DFT results

B substituting for Si in high-pressure clinoenstatite (MgSiO3) in C2/c (1 in 8) was studied in DD-RSH-CAM (remark: doubtful), where its calculated width of the largest electronic gap close to EF equals 6.285 eV. As measured, undoped MgSiO3 (enstatite, Pbca) has a band gap of 8.8 eV (300 K, normal-incidence specular reflectance).